First-principles data

compound	space group	system	theory	remark	result	measured
LaZnPO	P4/nmm	neutral Zn vacancy, under -2.4% of biaxial strain in the (001) plane (on the ordered crystal's own axes), 32-atom cell, from the pure elements	WC	doubtful: it includes the strain energy of another functional's geometry	formation energy 2.09 eV	-
Pd4Pt2Ge3	Amm2, #38	-	PET-OMat-S (machine-learned potential)	-	heat of formation -0.50 eV atom⁻¹	-
LiSbF2Br2	Pmn21	(100) surface, 3.9 Å film	LDA	doubtful: it includes the strain energy of another functional's geometry	E_surf 0.18 J/m²	-
CdP4	P2_1/c, #14	(010) surface, 7.7 Å thick film	HSE	doubtful: the cells may differ in a second way, such as a distortion that only some of them made, so their differences needn't come from the stated change	ionization potential (IP) 5.11 eV	-
LuF3	P-3m1, #164	(10-10) surface, 6.7 Å thick film	HSE06@PBE	-	conduction band minimum below the vacuum level 1.69 eV	-
Mg2CdZnO4	P3m1, #156	(11-20) surface, 6.7 Å thick film	GGA-PBE	-	conduction band minimum below the vacuum level 4.09 eV	-
MoPBr	P6_3mc, #186	2D slab, 1 monolayer	HSE03	doubtful: the step to a band edge, which was taken from another method's bands, may not hold here	ionization potential (IP) 6.47 eV	-
CaTaFe4	F-43m, #216	neutral iron antisite on the tantalum site (FeTa), pure-element reservoirs, 24-atom supercell	GGA-PBEsol	-	formation energy 0.98 eV	-
TaNbO5	Pmc2_1, #26	-	LDA	-	heat of formation -2.93 eV atom⁻¹	-
Nb6BC3	Amm2, #38	-	PET-OMAD-S (machine-learned potential)	-	transverse sound velocity vt of the polycrystalline aggregate 4.086 km/s; Debye characteristic temperature from elastic data 593.0 K	-
NaLiGe4N6	Cm	-	PET-OMat-S (machine-learned potential)	-	enthalpy of mixing ΔH_mix from the Cmc21 end members LiGe2N3 and NaGe2N3 10.16 meV/atom	-
SnSe2	Fd-3m, #227	(001) surface, 11.1 Å thick film	HSE06@PBE	-	computed bandgap 0.89 eV	bulk SnSe2 (CdI2 type, P-3m1): band gap = 0.97 eV (single crystal, 300 K, indirect, forbidden transitions, optical absorption edge)